DFT results

## Hf2RuPd (Fm-3m)
r²SCAN results
average DOS within approximately ±0.2 eV of the Fermi level: 0.671 states/eV per atom
mean Fermi speed: 4.882 10⁵ m/s

## Ru2Co (C2/c)
PBEsol+DMFT results
largest paramagnetic-state d-shell local moment at long times: 0.396 μB
largest instantaneous d-shell magnetic moment: 1.574 μB
m*/m_band: 1.482

## L21-TiNi2Al
r²SCAN results
cell volume per atom: 12.5 Å^3/atom

## Zn4VPN6 (Cm)
HSE results
theoretical bandgap: 2.54 eV

## Ba2Zr2AsP (Imma)
HSE results
average DOS within approximately ±0.4 eV of the Fermi level: 0.583 states/eV per atom

## Li3NbS3Te (R3m), -2% equibiaxial strain in (0001)
GGA-PBEsol results
theoretical bandgap: 2.20 eV

## Ti4ZrC4 (I4/m)
HSE results
theoretical bandgap: 0.00 eV

## Hg2Cu3S3Te2 (R3m)
r2SCAN+D3(BJ)-ATM results
heat of formation: -0.15 eV atom⁻¹

## MgGa2Ge2 (I4/mmm)
GGA-PBEsol results
remark: without LO-TO splitting
highest optical phonon frequency at Γ: 264 cm-1

## Tl2ZrCl4IBr (Cm), +1.5% biaxial strain in the (001) plane
LDA results
theoretical lowest direct band-gap energy E_dir: 2.592 eV

## BaZnO2 (P3121), -1% uniaxial strain along [1-100]
Hartree-Fock results
theoretical bandgap: 11.61 eV

## TiCu3 (Fm-3m)
EAM (force field) results
cell volume per atom: 13.7 Å^3/atom

## PbTiS2Se2 (P3m1), on the lattice of SnTiS2Se2
r2SCAN+rVV10 results
lowest q = 0 optical phonon frequency ν_opt (minus sign if imaginary): 13.39 cm-1

## RbY2InS4 (P-6m2), +2% equibiaxial strain in (11-20)
r²SCAN results
lowest q = 0 optical phonon frequency ν_opt (minus sign if imaginary): 28.50 cm-1
mean high-frequency relative permittivity: 5.568
static refractive index n(0) averaged over directions: 2.360

## HfPtAu2 (P4/mmm)
GGA-PBEsol results
average DOS within approximately ±0.2 eV of the Fermi level: 0.967 states/eV per atom
mean Fermi speed: 3.035 10⁵ m/s

## Li3ClIBr (Cc)
r²SCAN results
ε_s: 4.9

## CaTi2Ga4 (I4/mmm)
HSE results
remark: doubtful: the average over energy may be far from the value at the Fermi level itself, and can even change the other way
average DOS within approximately ±0.2 eV of the Fermi level: 0.596 states/eV per atom

## La2RuPd (P4/mmm)
rSCAN results
remark: doubtful
mean Fermi speed: 4.362 10⁵ m/s

## AlAsO4 (Cmmm)
GGA-PBEsol results
theoretical lowest direct band-gap energy E_dir: 1.471 eV

## HfNb3Ru2Zn2 (I4mm)
GGA-PBEsol results
bulk elastic modulus: 179 GPa

## Rb2Zn2OSe2 (C2/m), +2% uniaxial deformation along [100]
HSE results
theoretical lowest direct band-gap energy E_dir: 2.933 eV

## ZrAsSe (C2/m)
LDA results
average DOS within approximately ±0.4 eV of the Fermi level: 0.187 states/eV per atom

## Pb2SnSiAs4 (I-4)
GGA-PBEsol results
remark: doubtful: it relaxed to a cell whose proportions differ from the given one's by over 8%
cell volume per atom: 26.2 Å^3/atom

## Co4HfNbSi4 (Cmmm), +1.6% uniaxial deformation along [100]
GGA-PBEsol results
remark: without LO-TO splitting
highest optical phonon frequency at Γ: 547 cm-1

## AlBNSb (Pmm2)
MS-B86bl results
heat of formation: 0.05 eV atom⁻¹

## AgIn (P4/nmm)
LAK results
cell volume per atom: 23.4 Å^3/atom

## Ag4InSn (Amm2)
AM05 results
average DOS within approximately ±0.4 eV of the Fermi level: 0.254 states/eV per atom

## SrLiAs (P-6m2)
optB88-vdW results
bulk elastic modulus: 39 GPa

## NbW2Ir3 (P4/mmm)
GGA-PBEsol results
electron-phonon resistivity at 300 K: 9.7 μΩ-cm

## CuCNO (P63mc)
r²SCAN results
remark: doubtful
hole effective mass m_h* harmonically averaged over directions: 2.156 m0

## SnB2O3Br2 (P31m)
HSE results
theoretical lowest direct band-gap energy E_dir: 1.577 eV

## Pt8AgAu (P2/m)
GGA-PBEsol results
bulk elastic modulus: 254 GPa